DFT results

According to PBEsol ΔSCF on r2SCAN geometries, interstitial N (N_i) in c-boron nitride (charge -1, atom: B with 4 N at 1.39 to 1.63 Å, 1.4 Å from the defect) (remark: such values missed their lab check, which had only other elements) has a B 1s core-level shift relative to the perfect crystal of -1.70 eV.

According to r2SCAN ΔSCF on r2SCAN+rVV10 geometries, a B atom (bonded to 3 H, and to O of the surface) of intact adsorbed BH3 on amorphous SiO2 with 4.1 OH groups/nm² (adsorbed at a surface density of 0.69 × 10¹⁴ per cm²) (remark: not checked against measurements; one small patch, and a learned potential made the glass; the surface is metastable, as it has a lower form; at best metastable, as a reacted form is lower) has a ΔBE(B 1s) vs. gas-phase BH3 (reference B bonded to 3 H) of -3.23 eV, an initial-state component of the B 1s binding energy shift with respect to B coordinated by 3 H atoms in gaseous BH3 of -1.26 eV and a final-state component ΔE_final of the B 1s shift from B bonded to 3 H in BH3 gas of -1.97 eV.